First-principles data

compound; case; theory; remark; log10 of the attempt frequency for reaction from the adsorbed state in s⁻¹ at 400 °C; log10(k/s⁻¹) from the adsorbed state at 400 °C
bare Ru(0001) surface; "reaction MoO2Cl2 → MoOCl2* + O* at a full inhibitor layer of acetic acid (bound by AcOH → C2H3O2* + ½ H2; 7.6 per nm²), 1.57 nm² slab cell, gas phase at 10 Pa"; transition-state theory on r2SCAN+rVV10; "not checked against measurements; the adsorbed precursor is ionized, so this holds only at about one per cell; the inhibitors move aside, over an unknown barrier; with estimated vibrations"; 12.3; -4.9